According to BEEF-vdW, YTiGe (I4/mmm) has an energy of formation of -0.67 eV per atom.
According to PET-OMAD-S (machine-learned potential), Sn4Cd3PbSe2Te6 (Pm) has an energy of formation of -0.33 eV per atom.